Computed values

1. tetragonal Pd5SnTe2 [I4/mmm]: LDA (remark: doubtful: it includes the strain energy of another functional's geometry) formation energy -0.39 eV/atom
2. monoclinic V2RuIrRh8 [C2/m], +3.6% shear strain between [100] and [010]: HSE06 computed energy gap 0.00 eV
3. rhombohedral LaCo12B6 [R-3m]: SevenNet-0 (machine-learned potential) formation energy -0.38 eV/atom
4. tetragonal Pb3Ge7 [I-4m2]: LDA (remark: doubtful: it includes the strain energy of another functional's geometry) formation energy 0.19 eV/atom
5. monoclinic SiH3F [P21/c], +0.75% shear strain between [001] and [010]: HSE06+D3 computed energy gap 7.61 eV
6. foordite SnNb2O6: PBEsol lowest photon energy hν with α ≥ 10 μm⁻¹ 2.230 eV, reflectivity R(λ = 589 nm) 26.07 %, optical constant n at 589 nm 3.018, extinction coefficient κ (λ = 589 nm) 0.431, optical constant n at 193 nm 1.665, extinction coefficient κ (λ = 193 nm) 1.435
7. tetragonal Cd3Zn2S5 [I-4m2]: LAK atomic volume 24.0 A^3/atom
8. Au2In2Sb [P3m1], at 1 GPa: HSE06 density of states N(E) averaged over approximately E_F ± 0.2 eV 0.324 states/eV per atom
9. BaNb2O6 [Pmma], +0.8% biaxial strain in the (010) plane: EV93 (remark: doubtful) harmonic average of the effective mass of holes over crystal directions 2.336 m_0
10. tetragonal RuCo3 [P4/mmm], on the lattice of MnCo3: PBEsol degree of spin polarisation around E_F -45.28 %, largest local spin magnetic moment μ_spin 1.706 Bohr magnetons
11. tetragonal Ag4Ni4Bi [I4/mmm]: r2SCAN atomic volume 15.5 A^3/atom
12. orthorhombic Co3Pt5 [Cmmm], spins alternating (100) planes: r2SCAN (remark: doubtful: the reference from which the result counts may be unsound) energy relative to the ferromagnetically initialized state -18.75 meV per Co atom
13. trigonal MgAgCl3 [P-31m]: HSE06 (remark: doubtful: it relaxed to a cell whose proportions differ from the given one's by over 8%) computed energy gap 4.69 eV
14. orthorhombic Hf3TiIr6 [Amm2]: PET-OMat-S (machine-learned potential) atomic volume 16.8 A^3/atom
15. trigonal W2Mo2Se3Te5 [P3m1], -4.5% biaxial strain in the (0001) plane: rev-vdW-DF2 atomic volume 21.9 A^3/atom
16. orthorhombic TaMoAuAl5 [Pmm2]: r2SCAN-L density of states N(E) averaged over approximately E_F ± 0.2 eV 0.302 states/eV per atom
17. tetragonal Ca2Cr2O5 [P4/mmm]: OFR2 (remark: not the ground state; doubtful: it includes the strain energy of another functional's geometry) formation energy -2.40 eV/atom
18. monoclinic NbWRu2Ni4Si10 [C2]: OFR2 (remark: doubtful: it includes the strain energy of another functional's geometry) formation energy -0.32 eV/atom
19. triclinic Mg4CdHgS6 [P1]: BLYP+D3 (remark: doubtful: it includes the strain energy of another functional's geometry) formation energy -1.52 eV/atom
20. triclinic ZnGa2S2TeSe [P1], +1.6% uniaxial strain along [001]: SCAN lowest photon energy hν with α ≥ 10 μm⁻¹ 2.696 eV, reflectivity R(λ = 589 nm) 26.04 %, optical constant n at 589 nm 3.080, extinction coefficient κ (λ = 589 nm) 0.109, optical constant n at 193 nm 2.115, extinction coefficient κ (λ = 193 nm) 2.130
21. cubic HfAg3 [Pm-3m]: r2SCAN calculated density 11.25 g/cc, ⟨d_NN⟩ 2.970 Å, cell length a 4.200 Å, average distance from the Hf site to its 12 nearest neighbors 2.970 Å
22. cubic MgTaCo2 [Fm-3m], on the lattice of MgZrCo2: PBEsol Debye temperature from elastic wave velocities 383.1 K
23. monoclinic WNb2Ge2Si4 [C2/m], +1% uniaxial strain along [001]: MACE-MPA-0 (machine-learned potential) E_strained − E_unstrained 1.755 meV atom⁻¹, stress along the uniaxial loading direction (positive for tension) 3.800 GPa
24. trigonal Pd2SbTe3 [P-3m1]: SG4 formation energy -0.36 eV/atom
25. CaLaInSn [Amm2]: r2SCAN formation energy -0.76 eV/atom
26. Y4Au4SiGe3 [Cm]: r2SCAN atomic volume 20.8 A^3/atom
27. rhombohedral Nb2Mn3Co [R-3m]: WC density of states N(E) averaged over approximately E_F ± 0.2 eV 1.089 states/eV per atom
28. CaHfN2 [P4/nmm]: PET-OMat-S (machine-learned potential) atomic volume 15.9 A^3/atom
29. orthorhombic Na2FeO4 [Cmcm]: PBE0 computed energy gap 3.55 eV
30. scheelite-type PbWO4 [I41/a]: PBEsol formation energy -1.94 eV/atom [measured: formation enthalpy = -1122 kJ/mol (298 K)]
31. orthorhombic MnPt4Cd3 [Pmmm]: r2SCAN net magnetic moment μ 0.59 Bohr magnetons per atom
32. tetragonal B4P3Bi [I-42m]: r2SCAN atomic volume 13.4 A^3/atom